DFT results

Calculations on holes in Al2TiO5 (Cmc21) with r2SCAN with spin–orbit coupling yield a 300 K Seebeck coefficient when doped to 1e+18 carriers per cubic centimeter of 722 uV/K, a 300 K Seebeck coefficient when doped to 1e+19 carriers per cubic centimeter of 524 uV/K, a 300 K Seebeck coefficient when doped to 1e+20 carriers per cubic centimeter of 331 uV/K and a 300 K Seebeck coefficient when doped to 1e+21 carriers per cubic centimeter of 167 uV/K.

Calculations on TaO(PO4) (P4/n) with DFT-r2SCAN (remark: without LO-TO splitting) yield a top zone-centre optical mode of 1181 cm^-1.